Relaxed structures from a DFT study of In on Ga's site in GaAl7N8 (Cm)

They can include metastable forms and reference structures, such as a clean host or a free molecule. Learned potentials proposed many of the starting structures, and made any amorphous part.

A periodic cell (Al28Ga3InN32), relaxed in r2SCAN with forces of up to 0.22 eV/Å left:
64
Lattice="-5.0094 -6.2314 -5.3961 5.0094 -6.2314 5.3961 -5.0098 -6.2314 5.3975" pbc="T T T"
Al -4.997 -7.818 -2.671
Al -7.517 -9.352 -1.802
N -4.371 -9.369 -1.822
Al -2.479 -9.357 -1.797
N -4.414 -6.234 -1.809
Al -2.508 -6.235 -1.803
Al -2.478 -3.113 -1.795
Al -4.996 -12.466 0.006
Ga -5.015 -9.355 -0.007
N -1.894 -9.356 0.006
N -6.957 -9.341 -0.005
Al -4.99 -6.234 -0.003
N -1.952 -6.234 -0.001
N -1.891 -3.111 0.007
Al -7.478 -10.892 0.922
N -4.418 -10.931 0.935
Al -2.531 -10.895 0.914
N -4.386 -7.774 0.894
Al -2.496 -7.797 0.9
N 0.623 -7.803 0.918
Al -2.496 -4.67 0.9
N 0.625 -4.667 0.918
N 0.672 -10.766 0.989
N 0.668 -1.705 0.99
N -6.892 -14.022 2.72
Al -5.002 -14.022 2.717
N -1.892 -14.03 2.699
N -6.893 -10.91 2.721
Al -5.003 -10.911 2.714
N -1.893 -10.905 2.701
Al 0.012 -10.882 2.723
Al -4.996 -7.8 2.664
N -1.883 -7.81 2.691
Al 0.009 -7.799 2.694
N -1.882 -4.659 2.691
Al 0.009 -4.671 2.693
N -4.327 -6.235 3.417
N -4.413 -15.589 3.601
N -4.371 -12.466 3.561
Al -2.476 -12.468 3.598
N -4.412 -9.345 3.598
Al -2.507 -9.349 3.593
N 0.639 -9.333 3.573
Al -2.452 -6.234 3.565
N 0.566 -6.235 3.586
Al 2.463 -6.235 3.576
Al -4.994 -15.556 5.411
Ga -5.01 -12.466 5.393
N -1.886 -12.466 5.398
Al -4.991 -9.378 5.408
N -1.944 -9.36 5.389
Ga -0.002 -9.346 5.39
In -4.998 -6.235 5.389
N -1.914 -6.238 5.398
N 2.916 -6.235 5.393
Al -2.496 -14.016 6.297
Al -2.495 -10.916 6.296
N 0.624 -10.927 6.292
Al -2.472 -7.813 6.319
N 0.588 -7.769 6.333
Al 2.475 -7.807 6.311
N -1.891 -14.015 8.096
N -1.891 -10.917 8.095
Al 0.013 -10.901 8.061

A periodic cell (Al28Ga3InN32, charge +2), relaxed in r2SCAN:
64
Lattice="-5.0094 -6.2314 -5.3961 5.0094 -6.2314 5.3961 -5.0098 -6.2314 5.3975" pbc="T T T"
Al -4.992 -7.817 -2.667
Al -7.508 -9.353 -1.807
N -4.38 -9.371 -1.82
Al -2.47 -9.359 -1.793
N -4.413 -6.235 -1.81
Al -2.499 -6.236 -1.803
Al -2.471 -3.11 -1.793
N -6.927 -12.466 0.005
N -2.121 -12.466 0.004
Ga -5.003 -9.355 -0.007
N -1.892 -9.356 0.007
N -6.967 -9.343 -0.001
Al -4.987 -6.235 -0.009
N -1.961 -6.236 0.003
N -1.892 -3.114 0.008
Al -7.469 -10.899 0.922
N -4.426 -10.934 0.931
Al -2.525 -10.879 0.922
N -4.393 -7.774 0.89
Al -2.487 -7.802 0.899
N 0.621 -7.8 0.916
Al -2.488 -4.669 0.899
N 0.621 -4.669 0.917
N 0.662 -10.758 0.99
N 0.662 -1.71 0.99
N -6.902 -14.025 2.719
Al -4.995 -14.023 2.715
N -1.898 -14.028 2.703
N -6.902 -10.908 2.721
Al -4.994 -10.909 2.716
N -1.898 -10.904 2.704
Al 0.019 -10.884 2.73
Al -4.992 -7.804 2.661
N -1.891 -7.807 2.693
Al 0.016 -7.795 2.691
N -1.891 -4.664 2.693
Al 0.015 -4.675 2.691
N -4.335 -6.235 3.412
N -4.415 -15.588 3.597
N -4.382 -12.466 3.564
Al -2.47 -12.466 3.599
N -4.415 -9.344 3.598
Al -2.499 -9.349 3.591
N 0.63 -9.329 3.576
Al -2.445 -6.236 3.572
N 0.565 -6.235 3.59
Al 2.471 -6.234 3.566
Al -4.987 -15.548 5.402
Ga -5.005 -12.466 5.394
N -1.888 -12.467 5.397
Al -4.989 -9.384 5.403
N -1.956 -9.358 5.396
Ga 0.005 -9.346 5.389
In -4.997 -6.234 5.388
Al 0.008 -6.235 5.399
Al -2.486 -14.009 6.298
Al -2.487 -10.924 6.298
N 0.618 -10.927 6.286
Al -2.46 -7.803 6.317
N 0.583 -7.767 6.327
Al 2.483 -7.821 6.317
N -1.897 -14.016 8.097
N -1.897 -10.916 8.096
Al 0.017 -10.897 8.056

A periodic cell (Al28Ga3InN32, charge -2), relaxed in r2SCAN with forces of up to 0.29 eV/Å left:
64
Lattice="-5.0094 -6.2314 -5.3961 5.0094 -6.2314 5.3961 -5.0098 -6.2314 5.3975" pbc="T T T"
Al -4.975 -7.791 -2.702
N -4.365 -9.353 -1.822
Al -2.477 -9.351 -1.789
N -4.411 -6.221 -1.791
Al -2.508 -6.219 -1.784
Al -2.475 -3.091 -1.789
N -6.798 -12.452 0.009
Al -4.765 -12.454 0.011
In -0.08 -12.426 -0.012
N -6.934 -9.308 -0.025
Ga -5.011 -9.312 -0.006
N -1.892 -9.349 0.016
Al -4.995 -6.221 0.005
N -1.948 -6.221 0.017
N -1.892 -3.091 0.019
Al -7.385 -10.888 0.924
Al -2.566 -10.904 0.905
Al -2.502 -7.789 0.911
N 0.623 -7.806 0.887
N -4.387 -7.742 0.898
Al -2.503 -4.655 0.913
N 0.622 -4.634 0.887
N -4.483 -10.81 1.005
N 0.812 -10.7 1.043
N 0.78 -1.713 1.021
N -1.887 -14.013 2.692
N -1.882 -10.891 2.697
Al 0.04 -10.878 2.697
Al -4.971 -7.754 2.696
N -1.866 -7.827 2.68
Al 0.008 -7.804 2.66
N -1.87 -4.616 2.682
Al 0.004 -4.637 2.659
N -6.89 -14.004 2.762
Al -5.015 -14.033 2.759
N -6.876 -10.9 2.768
Al -5.004 -10.874 2.754
N -4.19 -6.225 3.361
N 0.495 -6.219 3.449
N -4.404 -15.592 3.621
Al -2.504 -15.566 3.593
N -4.361 -12.454 3.565
Al -2.466 -12.453 3.585
N -4.403 -9.314 3.619
Al -2.504 -9.338 3.59
N 0.645 -9.317 3.585
Al -2.363 -6.222 3.586
Al 2.422 -6.223 3.578
Al -4.976 -15.608 5.423
Ga -5.006 -12.453 5.399
N -1.892 -12.452 5.394
N -1.938 -9.362 5.374
Ga -0.013 -9.365 5.394
Al -4.977 -9.3 5.42
N 2.194 -6.236 5.384
Al -2.5 -14.014 6.292
Al -2.502 -10.893 6.292
N 0.62 -10.932 6.298
Al -2.395 -7.778 6.314
Al 2.416 -7.79 6.31
N 0.509 -7.868 6.408
N -1.886 -13.999 8.086
N -1.892 -10.907 8.086
Al 0.034 -10.923 8.098

A periodic cell (Al28Ga3InN32, charge -1, atomic moments summing to 0.6 μB), relaxed in r2SCAN with forces of up to 0.22 eV/Å left:
64
Lattice="-5.0094 -6.2314 -5.3961 5.0094 -6.2314 5.3961 -5.0098 -6.2314 5.3975" pbc="T T T"
Al -4.987 -7.801 -2.674
N -4.366 -9.357 -1.811
Al -2.476 -9.345 -1.791
N -4.414 -6.221 -1.792
Al -2.51 -6.22 -1.791
Al -2.475 -3.095 -1.791
N -6.874 -12.453 0.006
Al -4.922 -12.452 0.01
N -2.32 -12.448 0.023
N -6.953 -9.327 -0.009
Ga -5.019 -9.332 -0.003
N -1.897 -9.34 0.016
Al -4.993 -6.221 0.009
N -1.955 -6.221 0.008
Ga -0.001 -6.222 0.001
N -1.898 -3.101 0.016
Al -7.461 -10.887 0.924
Al -2.562 -10.868 0.929
N -4.393 -7.761 0.899
Al -2.502 -7.781 0.911
N 0.621 -7.798 0.906
Al -2.502 -4.659 0.911
N 0.621 -4.644 0.906
N -4.45 -10.887 0.961
N 0.707 -10.747 1.011
N 0.716 -1.705 1.021
N -6.888 -14.004 2.74
Al -5.006 -14.012 2.732
N -1.889 -14.016 2.706
N -6.891 -10.899 2.737
Al -5.008 -10.891 2.732
N -1.889 -10.888 2.707
Al 0.022 -10.874 2.719
Al -4.988 -7.77 2.688
N -1.862 -7.811 2.688
Al 0.019 -7.794 2.684
N -1.862 -4.629 2.687
Al 0.018 -4.649 2.683
N -4.227 -6.216 3.334
N -4.405 -15.572 3.604
Al -2.503 -15.571 3.596
N -4.367 -12.451 3.565
Al -2.473 -12.452 3.597
N -4.405 -9.332 3.604
Al -2.503 -9.333 3.596
N 0.644 -9.319 3.581
Al -2.399 -6.22 3.566
N 0.556 -6.221 3.553
Al 2.461 -6.221 3.585
Al -4.989 -15.576 5.412
N -1.89 -12.452 5.4
Al -4.99 -9.327 5.412
N -1.941 -9.347 5.386
Ga -0.008 -9.341 5.391
Al -2.5 -14.01 6.293
Al -2.5 -10.894 6.294
N 0.617 -10.912 6.293
Al -2.447 -7.788 6.323
Al 2.45 -7.801 6.323
N 0.561 -7.786 6.355
N -1.895 -14.002 8.087
N -1.894 -10.902 8.089
Al 0.022 -10.898 8.079
In -0.048 -12.463 10.737

A periodic cell (Al56Ga7InN64), relaxed in r2SCAN:
128
Lattice="-10.0192 -6.2314 0.0014 10.0192 -6.2314 -0.0014 -0.0004 -6.2314 10.7936" pbc="T T T"
N -1.905 -9.349 0.005
Al 0.006 -9.313 0.011
N -6.935 -6.233 0.004
Al -5.016 -6.231 0.003
N 3.11 -6.232 0
Al 5.019 -6.231 0.003
Al 0.006 -3.151 0.011
N -1.905 -3.115 0.005
Al -2.541 -10.889 0.918
Al 2.534 -10.883 0.923
Al -7.486 -7.813 0.925
N -4.401 -7.754 0.924
Al -2.506 -7.792 0.908
N 0.616 -7.799 0.926
Al 2.51 -7.782 0.906
N 5.596 -7.769 0.933
Al 7.477 -7.807 0.916
N -4.401 -4.708 0.923
Al -2.506 -4.672 0.908
N 0.617 -4.665 0.927
Al 2.511 -4.682 0.906
N 5.597 -4.694 0.932
N 0.664 -10.749 0.998
N 0.664 -1.715 0.997
N -1.9 -10.903 2.701
Al 0.003 -10.88 2.73
N 3.126 -10.908 2.714
N -6.893 -7.787 2.716
Al -4.999 -7.787 2.709
N -1.899 -7.795 2.701
Al 0.004 -7.789 2.703
N 3.103 -7.787 2.706
Al 4.999 -7.79 2.708
N 8.12 -7.794 2.699
Al -4.999 -4.676 2.708
N -1.899 -4.669 2.701
Al 0.005 -4.675 2.704
N 3.103 -4.677 2.706
Al 4.999 -4.673 2.708
Al 0.004 -1.584 2.731
Al -2.492 -12.464 3.597
N 0.592 -12.463 3.595
Al 2.501 -12.464 3.594
Al -7.499 -9.348 3.605
N -4.416 -9.348 3.601
Al -2.514 -9.348 3.596
N 0.625 -9.335 3.581
Al 2.52 -9.348 3.604
N 5.603 -9.347 3.6
Al 7.505 -9.348 3.594
N -4.375 -6.232 3.565
Al -2.481 -6.232 3.6
N 0.588 -6.233 3.599
Al 2.49 -6.232 3.596
N 5.63 -6.232 3.559
N 0.625 -3.129 3.582
N -1.902 -12.463 5.398
Al 0.004 -12.463 5.398
N 3.051 -12.463 5.396
Ga 5.005 -12.463 5.396
N 3.11 -9.351 5.401
N -6.909 -9.344 5.402
Al -5.005 -9.348 5.4
N -1.961 -9.348 5.397
Ga -0.008 -9.349 5.399
Al 5.015 -9.346 5.398
N 8.058 -9.347 5.395
Ga 10.012 -9.346 5.398
N -1.902 -6.232 5.403
Al 0.006 -6.231 5.396
N 3.052 -6.232 5.396
Ga 5.005 -6.231 5.396
Al -2.501 -14.017 6.303
N 0.61 -13.987 6.321
Al 2.504 -14.024 6.303
Al -7.509 -10.898 6.302
N -4.392 -10.873 6.32
Al -2.501 -10.909 6.303
N 0.61 -10.939 6.321
Al 2.504 -10.903 6.303
N 5.622 -10.872 6.319
Al 7.514 -10.909 6.302
N -4.398 -7.822 6.32
Al -2.505 -7.786 6.304
N 0.618 -7.766 6.3
Al 2.51 -7.796 6.3
N 5.627 -7.821 6.318
N 0.617 -4.696 6.299
N -1.898 -14.017 8.099
Al 0.003 -14.019 8.099
N 3.104 -14.028 8.095
N -6.892 -10.892 8.092
Al -4.998 -10.899 8.097
N -1.898 -10.91 8.099
Al 0.003 -10.909 8.099
N 3.103 -10.9 8.095
Al 5 -10.9 8.093
N 8.121 -10.914 8.097
Al -5.019 -7.795 8.094
N -1.898 -7.782 8.098
Al 0.004 -7.797 8.064
N 3.128 -7.805 8.091
Al 5.021 -7.796 8.095
Al 0.004 -4.666 8.063
N 0.68 -6.232 8.813
Al -2.483 -15.582 8.994
N 0.588 -15.583 8.996
Al 2.496 -15.58 8.989
Al -7.468 -12.464 8.964
N -4.422 -12.463 8.997
Al -2.516 -12.464 8.992
N 0.624 -12.464 8.958
Al 2.523 -12.464 8.994
N 5.571 -12.463 8.979
Al 7.463 -12.464 8.972
N 5.642 -9.351 8.955
N -4.378 -9.344 8.956
Al -2.484 -9.345 8.994
N 0.587 -9.344 8.996
Al 2.496 -9.347 8.989
N 3.06 -15.571 10.785
N -1.964 -12.464 10.792
Ga -0.008 -12.463 10.792
N 7.907 -12.464 10.79
N 3.061 -9.356 10.784
Ga -5.015 -9.349 10.788
Ga 5.005 -9.346 10.786
In 0.002 -6.231 10.792

A periodic cell (Al28Ga3InN32), relaxed in HSE06:
64
Lattice="-5.0094 -6.2314 -5.3961 5.0094 -6.2314 5.3961 -5.0098 -6.2314 5.3975" pbc="T T T"
Al -4.996 -7.819 -2.67
Al -7.516 -9.352 -1.803
N -4.372 -9.37 -1.821
Al -2.477 -9.358 -1.796
N -4.413 -6.235 -1.808
Al -2.508 -6.235 -1.802
Al -2.477 -3.112 -1.795
Al -5 -12.466 0.006
Ga -5.012 -9.355 -0.007
N -1.893 -9.357 0.007
N -6.953 -9.341 -0.007
Al -4.991 -6.235 -0.004
N -1.951 -6.235 -0.001
N -1.893 -3.112 0.007
Al -7.477 -10.889 0.923
N -4.422 -10.931 0.934
Al -2.534 -10.894 0.915
N -4.386 -7.775 0.893
Al -2.494 -7.798 0.9
N 0.624 -7.801 0.916
Al -2.495 -4.671 0.9
N 0.624 -4.669 0.916
N 0.671 -10.762 0.991
N 0.67 -1.708 0.991
N -6.893 -14.023 2.722
Al -5.001 -14.022 2.716
N -1.893 -14.029 2.699
N -6.893 -10.91 2.722
Al -5.002 -10.91 2.716
N -1.893 -10.904 2.7
Al 0.013 -10.882 2.725
Al -4.996 -7.8 2.664
N -1.883 -7.809 2.691
Al 0.01 -7.798 2.692
N -1.883 -4.66 2.691
Al 0.01 -4.673 2.693
N -4.326 -6.235 3.415
N -4.412 -15.589 3.6
N -4.373 -12.466 3.563
Al -2.475 -12.467 3.596
N -4.412 -9.344 3.599
Al -2.506 -9.349 3.593
N 0.638 -9.332 3.575
Al -2.45 -6.234 3.567
N 0.565 -6.235 3.587
Al 2.462 -6.235 3.575
Al -4.993 -15.554 5.409
Ga -5.01 -12.466 5.392
N -1.888 -12.466 5.397
Al -4.992 -9.379 5.408
N -1.943 -9.36 5.39
Ga -0.002 -9.346 5.39
In -5.001 -6.235 5.389
N -1.916 -6.235 5.4
N 2.912 -6.235 5.394
Al -2.494 -14.015 6.296
Al -2.494 -10.917 6.296
N 0.623 -10.927 6.29
Al -2.468 -7.812 6.32
N 0.587 -7.77 6.33
Al 2.474 -7.808 6.311
N -1.892 -14.015 8.095
N -1.892 -10.918 8.095
Al 0.013 -10.901 8.06

A periodic cell (Al28Ga3InN32, charge -2), relaxed in HSE06:
64
Lattice="-5.0094 -6.2314 -5.3961 5.0094 -6.2314 5.3961 -5.0098 -6.2314 5.3975" pbc="T T T"
Al -4.974 -7.789 -2.706
N -4.366 -9.35 -1.821
Al -2.476 -9.351 -1.789
N -4.411 -6.22 -1.792
Al -2.508 -6.22 -1.783
Al -2.475 -3.091 -1.789
N -6.804 -12.452 0.009
Al -4.766 -12.456 0.011
In -0.082 -12.429 -0.017
N -6.935 -9.309 -0.025
Ga -5.012 -9.31 -0.007
N -1.896 -9.35 0.016
Al -4.997 -6.222 0.005
N -1.947 -6.221 0.017
N -1.894 -3.09 0.017
Al -7.384 -10.888 0.924
Al -2.566 -10.905 0.904
Al -2.5 -7.789 0.912
N 0.622 -7.804 0.884
N -4.387 -7.742 0.899
Al -2.502 -4.654 0.912
N 0.621 -4.633 0.884
N -4.486 -10.809 1.006
N 0.81 -10.706 1.037
N 0.784 -1.708 1.017
N -1.887 -14.013 2.694
N -1.885 -10.893 2.695
Al 0.038 -10.879 2.695
Al -4.971 -7.752 2.697
N -1.866 -7.828 2.681
Al 0.01 -7.804 2.66
N -1.868 -4.615 2.681
Al 0.007 -4.637 2.659
N -6.889 -14.005 2.764
Al -5.013 -14.035 2.76
N -6.879 -10.9 2.768
Al -5.005 -10.873 2.755
N -4.185 -6.225 3.365
N 0.499 -6.219 3.449
N -4.403 -15.594 3.624
Al -2.502 -15.565 3.592
N -4.363 -12.454 3.567
Al -2.465 -12.453 3.585
N -4.403 -9.312 3.621
Al -2.503 -9.34 3.589
N 0.642 -9.319 3.585
Al -2.357 -6.222 3.585
Al 2.428 -6.222 3.582
Al -4.979 -15.607 5.424
Ga -5.006 -12.451 5.399
N -1.895 -12.452 5.395
N -1.936 -9.362 5.373
Ga -0.013 -9.367 5.394
Al -4.979 -9.298 5.42
N 2.181 -6.235 5.387
Al -2.5 -14.014 6.292
Al -2.502 -10.892 6.292
N 0.62 -10.933 6.298
Al -2.389 -7.779 6.316
Al 2.421 -7.787 6.31
N 0.511 -7.872 6.41
N -1.888 -14.001 8.086
N -1.892 -10.904 8.085
Al 0.035 -10.925 8.1

A periodic cell (Al28Ga3InN32, charge -1, net moment 1 μB), relaxed in HSE06 with forces of up to 0.11 eV/Å left:
64
Lattice="-5.0094 -6.2314 -5.3961 5.0094 -6.2314 5.3961 -5.0098 -6.2314 5.3975" pbc="T T T"
Al -4.986 -7.799 -2.67
N -4.367 -9.354 -1.809
Al -2.475 -9.345 -1.788
N -4.414 -6.221 -1.79
Al -2.512 -6.221 -1.788
Al -2.475 -3.096 -1.79
N -6.872 -12.454 0.005
Al -4.917 -12.45 0.014
N -2.32 -12.443 0.045
N -6.96 -9.33 -0.007
Ga -5.025 -9.33 -0.001
N -1.9 -9.34 0.017
Al -4.995 -6.221 0.011
N -1.953 -6.221 0.011
Ga -0.001 -6.22 0
N -1.902 -3.101 0.016
Al -7.467 -10.893 0.921
Al -2.566 -10.863 0.937
N -4.396 -7.762 0.9
Al -2.502 -7.781 0.915
N 0.62 -7.8 0.901
Al -2.5 -4.659 0.914
N 0.622 -4.641 0.902
N -4.454 -10.882 0.963
N 0.69 -10.775 0.996
N 0.71 -1.689 1.019
N -6.89 -14.004 2.741
Al -5.007 -14.015 2.732
N -1.889 -14.016 2.71
N -6.898 -10.901 2.736
Al -5.012 -10.888 2.734
N -1.89 -10.888 2.71
Al 0.021 -10.879 2.716
Al -4.99 -7.765 2.694
N -1.854 -7.814 2.689
Al 0.026 -7.792 2.682
N -1.851 -4.625 2.687
Al 0.028 -4.648 2.683
N -4.203 -6.211 3.314
N -4.405 -15.575 3.605
Al -2.502 -15.572 3.596
N -4.371 -12.451 3.565
Al -2.473 -12.451 3.597
N -4.404 -9.331 3.605
Al -2.502 -9.332 3.597
N 0.643 -9.323 3.575
Al -2.383 -6.218 3.561
N 0.563 -6.221 3.557
Al 2.475 -6.222 3.597
Al -4.994 -15.579 5.411
N -1.893 -12.452 5.4
Al -4.994 -9.32 5.411
N -1.943 -9.345 5.388
Ga -0.009 -9.34 5.386
Al -2.5 -14.009 6.293
Al -2.498 -10.895 6.295
N 0.616 -10.908 6.287
Al -2.446 -7.785 6.323
Al 2.451 -7.802 6.328
N 0.561 -7.789 6.356
N -1.901 -14.005 8.085
N -1.895 -10.899 8.09
Al 0.024 -10.899 8.075
In -0.056 -12.476 10.709

A periodic cell (Al28Ga3InN32), relaxed in DD-RSH-CAM:
64
Lattice="-5.0094 -6.2314 -5.3961 5.0094 -6.2314 5.3961 -5.0098 -6.2314 5.3975" pbc="T T T"
Al -4.995 -7.82 -2.671
Al -7.516 -9.352 -1.803
N -4.371 -9.37 -1.823
Al -2.477 -9.358 -1.797
N -4.413 -6.234 -1.809
Al -2.508 -6.235 -1.802
Al -2.477 -3.112 -1.795
Al -5 -12.466 0.007
Ga -5.011 -9.355 -0.006
N -1.895 -9.357 0.007
N -6.954 -9.341 -0.006
Al -4.991 -6.235 -0.004
N -1.952 -6.235 -0.001
N -1.894 -3.112 0.008
Al -7.478 -10.888 0.923
N -4.421 -10.933 0.935
Al -2.534 -10.896 0.915
N -4.386 -7.773 0.895
Al -2.495 -7.797 0.9
N 0.624 -7.803 0.917
Al -2.495 -4.672 0.9
N 0.624 -4.667 0.918
N 0.671 -10.76 0.992
N 0.67 -1.71 0.992
N -6.893 -14.023 2.721
Al -5.001 -14.022 2.715
N -1.893 -14.029 2.699
N -6.893 -10.909 2.721
Al -5.002 -10.911 2.715
N -1.893 -10.904 2.7
Al 0.014 -10.881 2.725
Al -4.995 -7.799 2.664
N -1.883 -7.809 2.691
Al 0.01 -7.798 2.692
N -1.883 -4.66 2.691
Al 0.01 -4.672 2.693
N -4.325 -6.235 3.413
N -4.412 -15.589 3.6
N -4.372 -12.466 3.561
Al -2.475 -12.467 3.595
N -4.412 -9.344 3.599
Al -2.506 -9.349 3.593
N 0.638 -9.332 3.573
Al -2.451 -6.234 3.566
N 0.566 -6.235 3.587
Al 2.462 -6.235 3.577
Al -4.993 -15.554 5.41
Ga -5.008 -12.466 5.392
N -1.889 -12.466 5.397
Al -4.992 -9.379 5.409
N -1.944 -9.36 5.39
Ga -0.001 -9.346 5.39
In -4.999 -6.234 5.39
N -1.918 -6.235 5.401
N 2.911 -6.235 5.393
Al -2.495 -14.016 6.296
Al -2.495 -10.916 6.297
N 0.623 -10.929 6.291
Al -2.47 -7.814 6.32
N 0.587 -7.768 6.331
Al 2.474 -7.806 6.311
N -1.892 -14.015 8.095
N -1.892 -10.918 8.095
Al 0.014 -10.902 8.06

A periodic cell (Al28Ga3InN32, charge -1, net moment 1 μB), relaxed in DD-RSH-CAM with forces of up to 0.12 eV/Å left:
64
Lattice="-5.0094 -6.2314 -5.3961 5.0094 -6.2314 5.3961 -5.0098 -6.2314 5.3975" pbc="T T T"
Al -4.985 -7.801 -2.67
N -4.367 -9.354 -1.811
Al -2.475 -9.345 -1.789
N -4.413 -6.221 -1.79
Al -2.51 -6.221 -1.788
Al -2.475 -3.096 -1.791
N -6.877 -12.454 0.005
Al -4.92 -12.45 0.015
N -2.306 -12.443 0.044
N -6.961 -9.33 -0.008
Ga -5.023 -9.331 0
N -1.902 -9.34 0.017
Al -4.995 -6.221 0.01
N -1.954 -6.221 0.011
Ga 0.001 -6.219 0
N -1.904 -3.102 0.016
Al -7.47 -10.891 0.922
Al -2.565 -10.865 0.936
N -4.396 -7.76 0.902
Al -2.503 -7.78 0.915
N 0.62 -7.801 0.903
Al -2.501 -4.66 0.913
N 0.622 -4.639 0.904
N -4.451 -10.885 0.963
N 0.687 -10.774 0.996
N 0.708 -1.69 1.02
N -6.89 -14.004 2.74
Al -5.006 -14.014 2.73
N -1.889 -14.016 2.71
N -6.897 -10.9 2.735
Al -5.011 -10.889 2.731
N -1.89 -10.887 2.71
Al 0.022 -10.878 2.716
Al -4.99 -7.765 2.695
N -1.854 -7.812 2.689
Al 0.026 -7.791 2.683
N -1.852 -4.626 2.687
Al 0.027 -4.649 2.684
N -4.206 -6.211 3.318
N -4.405 -15.574 3.604
Al -2.502 -15.572 3.596
N -4.371 -12.451 3.563
Al -2.473 -12.451 3.595
N -4.403 -9.332 3.605
Al -2.501 -9.332 3.597
N 0.642 -9.322 3.573
Al -2.387 -6.218 3.56
N 0.565 -6.221 3.559
Al 2.476 -6.222 3.598
Al -4.994 -15.578 5.412
N -1.894 -12.452 5.399
Al -4.994 -9.321 5.412
N -1.944 -9.345 5.388
Ga -0.007 -9.339 5.388
Al -2.502 -14.009 6.293
Al -2.499 -10.894 6.295
N 0.616 -10.91 6.288
Al -2.449 -7.787 6.324
Al 2.452 -7.8 6.327
N 0.564 -7.785 6.355
N -1.902 -14.006 8.084
N -1.896 -10.899 8.089
Al 0.024 -10.9 8.074
In -0.05 -12.477 10.711

A periodic cell (Al28Ga3InN32, charge -2), relaxed in DD-RSH-CAM:
64
Lattice="-5.0094 -6.2314 -5.3961 5.0094 -6.2314 5.3961 -5.0098 -6.2314 5.3975" pbc="T T T"
Al -4.974 -7.791 -2.706
N -4.367 -9.351 -1.822
Al -2.477 -9.351 -1.79
N -4.409 -6.22 -1.792
Al -2.506 -6.22 -1.782
Al -2.476 -3.091 -1.789
N -6.808 -12.452 0.01
Al -4.761 -12.456 0.013
In -0.066 -12.43 -0.016
N -6.935 -9.309 -0.024
Ga -5.011 -9.31 -0.005
N -1.897 -9.349 0.016
Al -4.996 -6.221 0.005
N -1.948 -6.221 0.017
N -1.896 -3.091 0.018
Al -7.387 -10.886 0.925
Al -2.569 -10.906 0.904
Al -2.501 -7.788 0.912
N 0.622 -7.805 0.886
N -4.388 -7.74 0.9
Al -2.502 -4.655 0.912
N 0.621 -4.632 0.886
N -4.485 -10.811 1.008
N 0.809 -10.705 1.038
N 0.784 -1.711 1.019
N -1.888 -14.013 2.695
N -1.886 -10.893 2.696
Al 0.039 -10.878 2.695
Al -4.971 -7.751 2.697
N -1.865 -7.827 2.681
Al 0.009 -7.803 2.659
N -1.868 -4.616 2.681
Al 0.007 -4.638 2.659
N -6.888 -14.005 2.763
Al -5.013 -14.035 2.758
N -6.878 -10.9 2.768
Al -5.005 -10.872 2.754
N -4.185 -6.225 3.363
N 0.499 -6.219 3.448
N -4.402 -15.594 3.624
Al -2.501 -15.566 3.593
N -4.363 -12.454 3.565
Al -2.466 -12.453 3.584
N -4.402 -9.312 3.621
Al -2.502 -9.34 3.59
N 0.642 -9.318 3.583
Al -2.359 -6.222 3.583
Al 2.426 -6.222 3.583
Al -4.978 -15.606 5.425
Ga -5.005 -12.451 5.399
N -1.895 -12.452 5.395
N -1.936 -9.362 5.373
Ga -0.011 -9.367 5.395
Al -4.979 -9.3 5.421
N 2.181 -6.234 5.386
Al -2.501 -14.014 6.292
Al -2.503 -10.892 6.292
N 0.619 -10.935 6.299
Al -2.391 -7.781 6.317
Al 2.419 -7.785 6.309
N 0.513 -7.87 6.411
N -1.889 -14.001 8.085
N -1.893 -10.904 8.084
Al 0.035 -10.926 8.099
